First-principles data

Q: What does r2SCAN, quasi-harmonic to first order give for beta-cadmium diphosphide (P4_32_12)?
A: The αV/3 at 300 K (r2SCAN) is 6.8 ppm/°C, the average linear thermal expansion coefficient from 300 to 1000 K calculated with r2SCAN is 7.6 ppm/°C, the thermodynamic Gruneisen parameter γth at T = 300 K from the r2SCAN meta-GGA is 0.80, the isochoric temperature derivative of pressure at 300 K from r2SCAN is 1.23 MPa/K, the αa (300 K, r2SCAN) is 7.3 ppm/°C and the linear thermal expansion coefficient along the b axis at 300 K (r2SCAN) is 7.3 ppm/°C.

Q: What does r2SCAN meta-GGA give for monoclinic Li2SnO3 (C2/c)?
A: The calculated min. direct gap is 4.26 eV.

Task: estimate the r2SCAN meta-GGA result for the (001) surface of Li2CdTiO4 (I-42m).
Answer: γ_surf 0.85 J m-2

Task: estimate the r2SCAN meta-GGA result for Na3CuO2 (P4_2/mnm).
Answer: D_calc 2.74 g/cc, energy above the convex hull of competing phases 0 meV atom⁻¹ and atomization energy per atom 3.38 eV atom⁻¹

Task: estimate the DD-RSH-CAM with spin-orbit coupling result for Al2GeSe (I-42d).
Answer: calculated energy by which the lowest direct gap exceeds the band gap with the DD-RSH-CAM functional 0.12 eV

Q: What does r2SCAN meta-GGA give for PrHfSbO6 (P312)?
A: The modulus of elasticity in shear is 64 GPa and the modulus of elasticity in tension is 168 GPa.

Task: estimate the DFT (PBEsol) result for FeCoAl2 (P4/mmm).
Answer: compression modulus 192 GPa

Q: What does r2SCAN+rVV10 give for Sr2MgH6 (P-3)?
A: The modulus of elasticity in shear is 34 GPa and the modulus of elasticity in tension is 79 GPa.

Q: What does r2SCAN+U give for MgNiAs2O7 (P2_1/c)?
A: The net magnetization is 0.00 μ_B/atom.

Task: estimate the r2SCAN+U result for manganese dioxide (P-31m).
Answer: calculated min. direct gap 1.17 eV
In experiments on MnO2 (β, P42/mnm), the band gap is 0.26 eV.

Q: What does linear response in r2SCAN give for Mo2Si (I4/mcm)?
A: The λ is 0.67.

Task: estimate the r2SCAN+U, with HSE06's ε∞ result for SrNi2V2O8 (I4_1cd).
Answer: top of the phonon spectrum at Γ with the LO–TO correction applied 934 cm⁻¹

Q: What does Boltzmann equation in r2SCAN give for spinel cadmium thioaluminate?
A: The ratio of coherence conductivity κc to total lattice thermal conductivity κL at 300 K (BTE with the r2SCAN functional) is 7.00 %, the ratio of largest to smallest principal lattice thermal conductivity at 300 K from the phonon Boltzmann equation at the r²SCAN level is 1.00, the smallest eigenvalue of the κL tensor at 300 K (r2SCAN-BTE) is 7.33 W/m-K, the r2SCAN BTE mode-averaged phonon linewidth normalized by frequency at 300 K is 1.80 % and the average κL (r2SCAN, 300 K) is 7.3 W/m-K.

Q: What does AMSET without the carriers' screening of phonons (r2SCAN's bands fitted to HSE06's, with spin-orbit coupling) give for stannite-type CuZn2GaSe4?
A: The hole mobility at 600 K (AMSET) is 19 cm²/(V s), the AMSET power factor S²σ at optimal hole doping at 600 K is 16.4 μW/(cm K²), the AMSET thermopower at 600 K for 10¹⁹ cm⁻³ hole doping is 418 uV/K, the peak p-type ZT at 600 K with an assumed lattice thermal conductivity is 0.57, the AMSET hole mobility along the second-best axis at 600 K is 18 cm²/(V s) and the hole POP scattering rate at 600 K (undoped crystal) is 111.5 per ps.

Task: estimate the r2SCAN+rVV10 result for HgCd2S3 (Cmc2_1).
Answer: D_calc 5.72 g/cc, energy above the convex hull of competing phases 17 meV atom⁻¹ and atomization energy per atom 2.69 eV atom⁻¹

Task: estimate the Boltzmann equation in r2SCAN+U result for Mg2NiTa2O8 (C2/c).
Answer: coherence fraction κC/κL at 300 K (r2SCAN+U, BTE) 10.00 % and mean relative phonon linewidth at 300 K (BTE, r2SCAN+U) 1.60 %

Q: What does r2SCAN meta-GGA give for AgCu2SbS4 (I-42m)?
A: The D_calc is 4.83 g/cc, the energy above the convex hull of competing phases is 18 meV atom⁻¹ and the atomization energy per atom is 3.39 eV atom⁻¹.

Task: estimate the r2SCAN meta-GGA result for Sr4GeN4 (P2_1/c).
Answer: V/N 18.3 Å³ per atom

Task: estimate the r2SCAN meta-GGA result for the (11-3) surface of La2CoIrO6 (P21/c).
Answer: work function φ 4.38 eV

Task: estimate the derived from AMSET without the carriers' screening of phonons (r2SCAN's bands fitted to HSE06's, with spin-orbit coupling), and from the phonons' Boltzmann equation (r2SCAN+rVV10) result for chalcopyrite Ga2AsP.
Answer: figure of merit zT at 600 K and optimal hole doping, with κl scaled from its 300 K value 0.114

Task: estimate the r2SCAN meta-GGA result for MnPdO4 (P2_1/c).
Answer: phonon mean-free-path at a normalised accumulated thermal conductivity of 0.5 at 300 K (Peierls–Boltzmann equation, r²SCAN) 64.1 nm and 4ph scattering rate Γ_4ph normalised by the total rate for heat-carrying modes at 300 K (BTE with r2SCAN force constants) 4.8 %

Task: estimate the r2SCANh result for HgSc2O4 (C2/m).
Answer: calculated bandgap energy 3.30 eV

Q: What does HSE06 hybrid DFT give for BiSb3Te6 (R3m)?
A: The conduction-band DOS effective mass from HSE06 is 0.42 mₑ, the electron complexity factor (HSE06) is 4.9, the effective mass m* of electrons along the axis of smallest mass from the HSE06 hybrid functional is 0.12 mₑ, the HSE06 conduction-band effective mass in the heavy-mass direction is 0.30 mₑ, the minimum vertical separation between the two lowest conduction bands near the CBM (HSE06) is 0.01 eV and the assured electron complexity factor (HSE06) is 4.9.

Task: estimate the r2SCAN meta-GGA result for Y5NiS4 (C2/m).
Answer: r2SCAN resistivity of a square wire of width 8 nm at 300 K, including any spin-orbit correction 98.1 μΩ·cm, Drude relaxation time at 300 K (r2SCAN, with any spin-orbit correction) 8.8 fs, phonon-limited resistivity at 77 K from the Ziman formula (r2SCAN, including any spin-orbit correction) 14.55 μΩ·cm, plasma energy ħω_p (r2SCAN) 2.55 eV, (1/ρ)(dρ/dT) of the phonon-limited resistivity at 300 K in r2SCAN with any SOC correction 0.359 % per K and resistivity anisotropy ρ_max/ρ_min (r2SCAN, with any spin-orbit correction) 2.72

Task: estimate the HSE06 hybrid DFT result for fergusonite thulium niobate (remark: 4f levels left out).
Answer: calculated bandgap energy 5.30 eV

Q: What does r2SCAN meta-GGA give for chalcopyrite CaGeN2?
A: The calculated bandgap energy is 3.35 eV.

Q: What does AMSET without the carriers' screening of phonons (r2SCAN's bands fitted to HSE06's, with spin-orbit coupling) give for CsLuZnTe3 (Cmcm)?
A: The AMSET-calculated electron mobility μe at 600 K is 13 cm²/(V s), the n-type PF_max at 600 K calculated with AMSET is 6.7 μW/(cm K²), the S (AMSET, ne = 10¹⁹ cm⁻³, T = 600 K) is -381 uV/K, the zT_max (n-type, 600 K, assumed κ_lat) is 0.33, the AMSET electron mobility along the second-best axis at 600 K is 5 cm²/(V s) and the Fröhlich scattering rate for electrons in the pristine material at 600 K is 286.8 per ps.

Task: estimate the r2SCAN+U result for SnVO4 (I41md).
Answer: V/N 11.0 Å³ per atom

Q: What does Boltzmann equation in r2SCAN+rVV10, with Se's mass set to 127.6 give for Mg4ZnSe5 (R3m) (temperature: 300, mass of: Se, mass: 127.6)?
A: The wave-like tunneling fraction of the lattice thermal conductivity at 300 K from the Boltzmann transport equation in r2SCAN with the mass of one element altered is 1.08 %, the Γ_4ph/Γ_total of heat-carrying phonons at 300 K (r2SCAN, BTE, mass of one element changed) is 14.4 %, the phonon mean free path at 50% cumulative lattice thermal conductivity at 300 K (BTE, r2SCAN, one element's mass changed) is 61.0 nm, the lattice thermal conductivity along the a axis at 300 K from the Boltzmann transport equation in r2SCAN with the atomic mass of one element changed is 13.88 W/m-K, the κl,b (300 K, BTE, r2SCAN, mass substitution on one element) is 13.88 W/m-K and the c-axis lattice thermal conductivity at 300 K from the Boltzmann transport equation in r2SCAN with the atomic mass of one element altered is 11.25 W/m-K.

Task: estimate the HSE06 hybrid DFT result for Ga4GeS4 (Pa-3).
Answer: V/N 21.4 Å³ per atom

Task: estimate the DFT (PBEsol) result for Mn8Ge (I4/mmm).
Answer: V/N 11.0 Å³ per atom

Q: What does r2SCAN meta-GGA give for La2Y2O (P4/mmm)?
A: The ratio of the two largest principal plasma energies (smaller/larger) is 1, the solar absorptance of a flat surface is 36 %, the T_vis (daylight, 200 nm thick film) is 0.00 %, the plasmonic FOM (−Re ε/Im ε) at 555 nm is 0.63, the R at 555 nm is 63 % and the reflectance difference between polarizations at 555 nm is 3 points.